Relaxed structures from a DFT study of Mg on Ga's site at the Sb core of the 90° Shockley partial in GaSb (F-43m)

They can include metastable forms and reference structures, such as a clean host or a free molecule. Learned potentials proposed many of the starting structures, and made any amorphous part.

The defect in the dipole's cell (Ga287MgSb288), relaxed in r2SCAN:
576
Lattice="21.2393 -21.3152 0.0118 23.7565 21.3152 -0.032 0 0 17.3492" pbc="T T T"
Sb 22.11 -18.207 0.013
Ga 24.587 -17.308 0.012
Sb 16.955 -14.653 0.008
Sb 24.48 -14.65 0.008
Ga 19.464 -13.76 0.013
Ga 26.948 -13.716 0.002
Sb 11.88 -11.088 0.023
Sb 19.435 -11.093 0.008
Sb 26.919 -11.074 -0.001
Ga 21.945 -10.209 0.006
Sb 29.436 -7.557 -0.005
Sb 21.984 -7.547 0.006
Ga 24.493 -6.656 0.001
Ga 31.93 -6.686 0.015
Ga 9.308 -6.615 0.017
Ga 16.984 -6.645 0
Sb 39.225 -4.135 -0.006
Sb 24.62 -3.994 0
Sb 32 -4.035 0.016
Sb 9.217 -3.949 0.019
Ga 4.151 -3.098 0.019
Ga 19.659 -3.109 -0.001
Ga 27.132 -3.091 -0.011
Sb 20.013 -0.461 -0.002
Ga 1.229 0.45 0.036
Sb 38.302 3.026 -0.017
Sb 22.858 3.101 -0.005
Sb 15.518 3.232 -0.002
Ga 25.382 4.009 -0.007
Ga 40.801 3.994 -0.018
Ga 17.997 4.051 -0.001
Sb 18.069 6.684 0.005
Sb 25.504 6.668 -0.003
Sb 33.078 6.655 0.044
Ga 35.621 7.531 -0.004
Ga 20.555 7.558 -0.004
Ga 28.026 7.551 0
Sb 13.124 10.18 -0.017
Sb 20.581 10.203 0.003
Sb 28.066 10.216 -0.002
Ga 15.61 11.044 0.024
Ga 23.066 11.105 -0.006
Ga 30.58 11.111 0.012
Sb 23.028 13.762 -0.008
Sb 30.557 13.78 -0.004
Ga 18.066 14.549 -0.006
Ga 25.52 14.657 -0.01
Sb 25.413 17.316 -0.017
Ga 20.409 18.177 -0.011
Sb 3.772 -0.443 0.1
Ga 8.599 0.434 0.079
Ga 33.058 3.978 0.056
Sb 15.585 13.679 0.064
Ga 34.503 -3.223 0.223
Ga 14.95 0.672 0.337
Sb 35.048 -0.673 0.83
Ga 12.659 0.662 1.338
Sb 13.231 -3.857 2.003
Sb 37.685 -0.693 1.951
Sb 11.874 3.152 2.024
Sb 30.625 -11.099 2.145
Ga 13.175 -6.546 2.095
Ga 15.859 -3.046 2.141
Sb 31.124 -0.494 2.113
Sb 23.734 -0.446 2.145
Ga 26.288 0.457 2.081
Ga 42.52 0.467 2.147
Sb 26.637 3.106 2.15
Ga 7.027 4.057 2.121
Ga 14.287 4.143 2.132
Ga 9.414 7.589 2.099
Sb 18.368 -18.199 2.173
Ga 20.859 -17.297 2.18
Sb 20.74 -14.643 2.176
Sb 28.183 -14.62 2.153
Ga 15.643 -13.803 2.178
Ga 23.234 -13.757 2.173
Sb 15.646 -11.111 2.17
Sb 23.196 -11.101 2.17
Ga 33.126 -10.287 2.16
Ga 10.623 -10.155 2.195
Ga 18.168 -10.212 2.179
Ga 25.686 -10.203 2.171
Sb 33.119 -7.662 2.164
Sb 25.717 -7.551 2.168
Sb 10.637 -7.458 2.182
Sb 18.211 -7.537 2.185
Ga 20.739 -6.66 2.176
Ga 28.212 -6.671 2.159
Sb 5.458 -3.96 2.196
Sb 20.869 -3.996 2.181
Sb 28.311 -4.015 2.159
Ga 38.022 -3.309 2.186
Ga 30.807 -3.15 2.179
Ga 23.397 -3.096 2.163
Ga 7.967 -3.018 2.23
Sb 16.412 -0.43 2.241
Ga 18.904 0.444 2.198
Ga 5.083 0.461 2.25
Sb 4.589 3.104 2.17
Sb 19.15 3.099 2.17
Ga 36.909 3.835 2.16
Ga 21.647 3.996 2.166
Ga 29.208 3.967 2.153
Sb 29.295 6.647 2.162
Sb 36.875 6.555 2.153
Sb 21.767 6.651 2.166
Sb 14.351 6.753 2.169
Ga 31.829 7.54 2.218
Ga 16.848 7.555 2.173
Ga 24.265 7.559 2.165
Sb 16.856 10.187 2.188
Sb 24.309 10.22 2.166
Sb 31.862 10.228 2.187
Ga 19.337 11.072 2.175
Ga 26.813 11.118 2.165
Sb 19.3 13.715 2.177
Sb 26.791 13.782 2.162
Ga 21.77 14.631 2.164
Ga 29.298 14.69 2.168
Sb 21.66 17.284 2.155
Ga 24.127 18.193 2.152
Sb 23.782 20.852 2.164
Ga 35.602 -6.836 2.286
Sb 34.261 3.007 2.275
Sb 35.575 -4.214 2.39
Sb 7.673 -0.355 2.414
Ga 33.568 0.42 2.676
Sb 12.671 -0.377 3.87
Ga 12.08 -2.973 4.226
Ga 29.875 0.447 4.225
Ga 38.669 0.437 4.213
Ga 10.671 4.106 4.223
Sb 22.115 -18.203 4.349
Sb 16.96 -14.657 4.342
Sb 24.472 -14.654 4.343
Ga 19.47 -13.765 4.343
Ga 26.952 -13.767 4.337
Sb 19.441 -11.102 4.341
Sb 26.903 -11.121 4.335
Ga 29.386 -10.252 4.319
Ga 14.39 -10.161 4.328
Ga 21.949 -10.218 4.338
Sb 21.988 -7.557 4.337
Sb 29.383 -7.619 4.328
Sb 14.411 -7.465 4.302
Ga 31.885 -6.847 4.332
Ga 24.491 -6.658 4.334
Sb 31.883 -4.23 4.329
Sb 24.613 -4.002 4.328
Ga 19.622 -3.088 4.345
Ga 27.119 -3.107 4.323
Sb 27.385 -0.452 4.296
Sb 41.242 -0.47 4.257
Ga 1.251 0.461 4.333
Sb 15.437 3.099 4.277
Sb 22.87 3.1 4.33
Sb 38.308 3.083 4.315
Sb 8.2 3.228 4.324
Ga 17.924 3.98 4.332
Ga 25.395 4.005 4.319
Ga 40.828 3.996 4.307
Sb 18.038 6.633 4.34
Sb 10.652 6.734 4.253
Sb 25.517 6.67 4.326
Ga 20.528 7.522 4.334
Ga 35.626 7.503 4.332
Ga 13.127 7.596 4.336
Ga 28.039 7.565 4.323
Sb 13.119 10.218 4.341
Sb 20.567 10.174 4.337
Sb 28.09 10.24 4.327
Ga 23.051 11.089 4.335
Ga 30.608 11.162 4.343
Sb 23.018 13.746 4.332
Sb 30.621 13.848 4.332
Ga 25.507 14.643 4.328
Sb 25.392 17.3 4.322
Ga 20.419 18.192 4.321
Ga 24.593 -17.304 4.351
Sb 11.88 -11.108 4.354
Ga 16.957 -6.61 4.351
Ga 9.391 -6.494 4.359
Sb 39.234 -4.096 4.377
Sb 17.048 -3.936 4.361
Sb 9.416 -3.783 4.359
Ga 4.119 -3.11 4.352
Sb 3.76 -0.452 4.354
Sb 19.989 -0.441 4.418
Ga 15.155 0.428 4.391
Ga 22.539 0.45 4.35
Sb 30.434 3.065 4.353
Sb 33.085 6.603 4.404
Ga 15.626 11.016 4.372
Sb 15.612 13.639 4.417
Ga 18.065 14.575 4.357
Ga 34.297 -3.293 4.545
Ga 33.058 3.903 4.455
Ga 8.789 0.662 4.684
Sb 33.782 -0.704 5.116
Ga 11.072 0.651 5.691
Sb 31.123 -0.674 6.265
Sb 37.669 -0.514 6.44
Ga 42.499 0.451 6.426
Sb 11.819 3.14 6.372
Ga 9.424 7.574 6.441
Sb 18.35 -18.21 6.515
Ga 20.846 -17.31 6.518
Sb 20.729 -14.653 6.518
Sb 28.182 -14.611 6.521
Ga 23.225 -13.77 6.515
Ga 15.695 -13.748 6.511
Sb 15.669 -11.075 6.494
Sb 23.183 -11.112 6.512
Sb 30.629 -11.104 6.486
Ga 33.118 -10.254 6.521
Ga 10.623 -10.168 6.523
Ga 18.189 -10.2 6.507
Ga 25.674 -10.222 6.502
Sb 25.694 -7.573 6.505
Sb 33.111 -7.628 6.53
Sb 10.636 -7.47 6.522
Sb 18.228 -7.536 6.502
Ga 20.751 -6.66 6.504
Ga 28.188 -6.714 6.5
Ga 13.17 -6.553 6.492
Sb 28.25 -4.071 6.502
Sb 5.432 -3.99 6.51
Sb 20.879 -4.002 6.499
Sb 13.219 -3.861 6.48
Ga 30.74 -3.278 6.481
Ga 37.968 -3.18 6.513
Ga 23.406 -3.103 6.499
Ga 7.93 -3.043 6.507
Sb 23.747 -0.455 6.508
Ga 26.252 0.477 6.484
Sb 4.587 3.119 6.51
Sb 19.125 3.088 6.505
Sb 26.616 3.121 6.499
Ga 14.305 4.002 6.462
Ga 21.637 3.979 6.495
Ga 29.167 4.007 6.49
Ga 37.038 3.98 6.526
Ga 7.037 4.07 6.52
Sb 21.76 6.64 6.501
Sb 14.33 6.65 6.484
Sb 29.28 6.672 6.501
Sb 36.944 6.651 6.502
Ga 16.82 7.514 6.512
Ga 24.261 7.544 6.494
Ga 31.817 7.551 6.54
Sb 16.849 10.153 6.537
Sb 24.305 10.205 6.499
Sb 31.857 10.234 6.514
Ga 19.333 11.044 6.507
Ga 26.808 11.099 6.495
Sb 19.309 13.689 6.509
Sb 26.78 13.762 6.493
Ga 21.77 14.637 6.5
Ga 29.282 14.667 6.491
Sb 21.665 17.296 6.494
Ga 24.134 18.205 6.492
Sb 23.807 20.869 6.47
Ga 35.601 -6.811 6.584
Ga 15.813 -3.008 6.553
Sb 7.34 -0.428 6.613
Ga 18.676 0.447 6.579
Ga 4.86 0.458 6.558
Sb 34.515 3.062 6.632
Sb 35.571 -4.181 6.651
Sb 16.074 -0.349 6.736
Ga 35.244 0.488 6.962
Sb 11.07 -0.409 8.202
Ga 30.109 0.453 8.533
Sb 14.444 -7.515 8.639
Ga 11.719 -3.002 8.551
Sb 27.532 -0.455 8.589
Sb 41.387 -0.472 8.629
Ga 38.896 0.42 8.569
Sb 30.466 3.095 8.63
Ga 10.685 4.086 8.559
Sb 10.644 6.713 8.609
Ga 13.131 7.552 8.649
Sb 22.111 -18.206 8.69
Ga 24.588 -17.307 8.688
Sb 24.48 -14.651 8.683
Sb 16.962 -14.644 8.687
Ga 19.471 -13.754 8.689
Ga 26.948 -13.718 8.678
Sb 11.879 -11.098 8.696
Sb 19.437 -11.09 8.684
Sb 26.916 -11.076 8.674
Ga 14.402 -10.195 8.669
Ga 21.946 -10.209 8.68
Ga 29.41 -10.208 8.655
Sb 29.429 -7.564 8.669
Sb 21.981 -7.548 8.68
Ga 24.489 -6.658 8.676
Ga 31.922 -6.7 8.691
Ga 9.308 -6.614 8.69
Ga 16.982 -6.648 8.674
Sb 31.971 -4.05 8.691
Sb 39.211 -4.109 8.66
Sb 17.106 -3.986 8.668
Sb 24.609 -3.997 8.675
Sb 9.218 -3.949 8.693
Ga 4.155 -3.096 8.694
Ga 19.657 -3.111 8.674
Ga 27.118 -3.099 8.667
Sb 20.01 -0.463 8.674
Ga 1.238 0.453 8.708
Ga 22.524 0.452 8.655
Sb 8.263 3.112 8.659
Sb 22.854 3.099 8.668
Sb 38.337 3.051 8.687
Sb 15.518 3.231 8.673
Ga 33.073 3.911 8.744
Ga 17.997 4.049 8.675
Ga 25.377 4.009 8.666
Ga 40.832 4.009 8.668
Sb 33.09 6.609 8.695
Sb 18.07 6.681 8.683
Sb 25.5 6.668 8.669
Ga 35.624 7.517 8.672
Ga 20.556 7.553 8.671
Ga 28.021 7.552 8.671
Sb 13.125 10.179 8.658
Sb 20.583 10.197 8.677
Sb 28.065 10.218 8.67
Ga 15.612 11.037 8.701
Ga 23.067 11.104 8.668
Ga 30.577 11.118 8.678
Sb 15.588 13.672 8.745
Sb 23.032 13.76 8.667
Sb 30.556 13.785 8.666
Ga 18.06 14.566 8.663
Ga 25.522 14.656 8.664
Sb 25.418 17.315 8.657
Ga 20.406 18.177 8.662
Sb 3.778 -0.441 8.774
Ga 8.6 0.435 8.754
Ga 34.476 -3.264 8.866
Ga 14.951 0.671 9.012
Sb 34.997 -0.684 9.375
Ga 12.66 0.662 10.013
Sb 37.631 -0.661 10.622
Sb 13.232 -3.856 10.677
Sb 11.875 3.152 10.699
Sb 28.183 -14.62 10.828
Ga 23.234 -13.757 10.849
Sb 15.645 -11.111 10.847
Sb 23.195 -11.101 10.845
Sb 30.625 -11.099 10.82
Ga 33.126 -10.288 10.834
Ga 25.685 -10.204 10.846
Sb 33.116 -7.664 10.841
Sb 25.713 -7.552 10.843
Ga 28.208 -6.674 10.835
Ga 13.176 -6.546 10.769
Sb 28.305 -4.018 10.834
Ga 38.005 -3.279 10.849
Ga 23.395 -3.097 10.843
Ga 15.86 -3.046 10.816
Sb 31.084 -0.497 10.768
Sb 23.726 -0.447 10.824
Ga 26.275 0.46 10.767
Ga 42.525 0.468 10.809
Sb 4.589 3.104 10.846
Sb 19.151 3.098 10.846
Sb 26.632 3.108 10.821
Ga 21.647 3.994 10.842
Ga 29.201 3.973 10.828
Ga 7.027 4.057 10.797
Ga 14.288 4.143 10.807
Sb 21.768 6.65 10.842
Sb 36.875 6.555 10.835
Sb 29.292 6.651 10.829
Sb 14.351 6.754 10.844
Ga 9.414 7.589 10.774
Ga 24.265 7.558 10.84
Sb 24.31 10.219 10.841
Sb 31.861 10.23 10.841
Ga 19.337 11.071 10.842
Ga 26.813 11.117 10.838
Sb 19.3 13.714 10.839
Sb 26.792 13.782 10.836
Ga 21.771 14.63 10.836
Ga 29.299 14.69 10.842
Sb 21.662 17.283 10.824
Ga 24.129 18.192 10.821
Sb 23.786 20.852 10.828
Sb 18.373 -18.198 10.86
Ga 20.863 -17.296 10.86
Sb 20.741 -14.643 10.853
Ga 15.644 -13.803 10.857
Ga 10.623 -10.155 10.865
Ga 18.168 -10.212 10.855
Sb 10.637 -7.457 10.854
Sb 18.21 -7.537 10.861
Ga 20.738 -6.661 10.852
Sb 5.459 -3.961 10.871
Sb 20.867 -3.996 10.858
Ga 30.8 -3.155 10.864
Ga 7.968 -3.018 10.905
Sb 16.413 -0.43 10.917
Ga 18.906 0.443 10.876
Ga 5.085 0.462 10.925
Ga 36.914 3.835 10.854
Ga 31.827 7.544 10.859
Ga 16.848 7.556 10.851
Sb 16.855 10.188 10.868
Ga 35.595 -6.822 10.953
Sb 34.261 3.001 10.967
Sb 35.562 -4.196 11.054
Sb 7.675 -0.354 11.089
Ga 33.526 0.416 11.271
Sb 12.67 -0.377 12.545
Ga 12.08 -2.973 12.9
Sb 41.252 -0.473 12.909
Ga 38.678 0.415 12.932
Ga 29.885 0.453 12.906
Ga 10.671 4.106 12.898
Sb 10.652 6.735 12.928
Sb 22.117 -18.204 13.027
Ga 24.594 -17.304 13.027
Sb 16.956 -14.661 13.02
Sb 24.472 -14.655 13.019
Ga 19.466 -13.768 13.019
Ga 26.952 -13.768 13.012
Sb 11.88 -11.098 13.026
Sb 19.44 -11.104 13.017
Sb 26.901 -11.122 13.01
Ga 29.384 -10.254 12.995
Ga 14.391 -10.155 13.003
Ga 21.948 -10.218 13.014
Sb 21.989 -7.557 13.013
Sb 29.38 -7.622 13.004
Sb 14.412 -7.461 12.977
Ga 31.88 -6.85 13.008
Ga 24.492 -6.657 13.01
Ga 16.958 -6.607 13.027
Ga 9.391 -6.494 13.032
Sb 31.89 -4.238 13.004
Sb 39.237 -4.109 13.024
Sb 24.618 -4 13.006
Sb 17.049 -3.935 13.037
Sb 9.416 -3.783 13.034
Ga 4.119 -3.112 13.027
Ga 19.623 -3.087 13.023
Ga 27.125 -3.104 13.002
Sb 3.759 -0.453 13.027
Sb 27.394 -0.448 12.972
Ga 1.249 0.459 13.004
Ga 22.543 0.45 13.034
Sb 15.438 3.1 12.952
Sb 22.871 3.101 13.006
Sb 30.43 3.079 13.018
Sb 38.288 3.066 13.018
Sb 8.201 3.228 12.999
Ga 17.925 3.98 13.008
Ga 25.397 4.005 12.996
Ga 40.808 3.989 12.988
Sb 18.038 6.634 13.016
Sb 25.519 6.67 13.001
Sb 33.069 6.653 13.049
Ga 20.529 7.524 13.008
Ga 35.622 7.516 13.007
Ga 13.127 7.598 13.011
Ga 28.042 7.565 12.998
Sb 13.118 10.22 13.016
Sb 20.566 10.176 13.008
Sb 28.091 10.24 13.001
Ga 15.62 11.033 13.045
Ga 23.051 11.089 13.009
Ga 30.611 11.157 13.01
Sb 23.017 13.746 13.006
Sb 30.622 13.844 13.003
Ga 18.065 14.569 13.015
Ga 25.507 14.643 13.001
Sb 25.39 17.3 12.995
Ga 20.418 18.19 12.987
Sb 19.992 -0.441 13.097
Ga 15.155 0.429 13.066
Ga 33.03 3.979 13.109
Sb 15.602 13.66 13.092
Ga 34.289 -3.259 13.2
Ga 8.788 0.662 13.36
Sb 33.858 -0.678 13.684
Ga 11.071 0.651 14.366
Sb 31.2 -0.665 14.9
Sb 11.82 3.14 15.047
Sb 37.69 -0.608 15.109
Ga 42.494 0.444 15.095
Ga 14.305 4.003 15.137
Ga 9.425 7.576 15.117
Sb 23.805 20.867 15.14
Sb 18.344 -18.216 15.189
Ga 20.84 -17.313 15.193
Sb 20.727 -14.655 15.192
Sb 28.182 -14.611 15.196
Ga 23.224 -13.769 15.19
Ga 15.69 -13.74 15.185
Sb 15.671 -11.068 15.169
Sb 23.184 -11.112 15.187
Sb 30.63 -11.102 15.161
Ga 10.623 -10.163 15.197
Ga 18.191 -10.196 15.182
Ga 25.675 -10.219 15.177
Ga 33.118 -10.249 15.197
Sb 25.7 -7.569 15.18
Sb 33.114 -7.624 15.204
Sb 10.636 -7.466 15.197
Sb 18.231 -7.533 15.177
Ga 20.754 -6.658 15.18
Ga 28.195 -6.705 15.176
Ga 13.171 -6.551 15.167
Sb 28.272 -4.061 15.177
Sb 5.431 -3.995 15.185
Sb 20.884 -4 15.175
Sb 13.219 -3.859 15.155
Ga 30.765 -3.258 15.153
Ga 38.014 -3.22 15.181
Ga 23.411 -3.101 15.176
Ga 7.929 -3.045 15.182
Ga 15.813 -3.007 15.228
Sb 23.762 -0.454 15.188
Ga 4.856 0.457 15.233
Ga 26.273 0.475 15.168
Sb 4.589 3.118 15.185
Sb 19.127 3.089 15.18
Sb 26.619 3.121 15.174
Ga 21.639 3.983 15.17
Ga 29.169 4.008 15.165
Ga 36.949 3.992 15.195
Ga 7.038 4.07 15.195
Sb 21.762 6.643 15.176
Sb 14.33 6.651 15.159
Sb 29.281 6.674 15.177
Sb 36.941 6.665 15.176
Ga 16.818 7.52 15.185
Ga 24.265 7.544 15.17
Ga 31.814 7.563 15.214
Sb 16.845 10.16 15.208
Sb 24.306 10.206 15.174
Sb 31.856 10.242 15.189
Ga 19.332 11.047 15.178
Ga 26.811 11.099 15.171
Sb 19.306 13.69 15.176
Sb 26.779 13.762 15.168
Ga 21.768 14.637 15.172
Ga 29.283 14.661 15.166
Sb 21.661 17.295 15.165
Ga 24.131 18.204 15.164
Ga 35.594 -6.77 15.261
Sb 35.575 -4.142 15.325
Sb 7.336 -0.429 15.288
Ga 18.677 0.448 15.255
Sb 34.394 3.169 15.262
Sb 16.074 -0.347 15.411
Mg 35.252 0.587 15.699
Sb 11.069 -0.409 16.877
Ga 11.718 -3.002 17.227
Ga 30.181 0.449 17.188
Ga 38.904 0.386 17.205
Ga 10.685 4.086 17.233
Ga 14.403 -10.19 17.343
Ga 29.412 -10.203 17.329
Sb 14.446 -7.511 17.314
Sb 17.108 -3.983 17.343
Sb 27.579 -0.452 17.265
Sb 41.402 -0.473 17.311
Ga 22.528 0.453 17.329
Sb 8.264 3.111 17.334
Sb 30.474 3.102 17.306
Sb 10.644 6.713 17.284
Ga 13.131 7.553 17.324
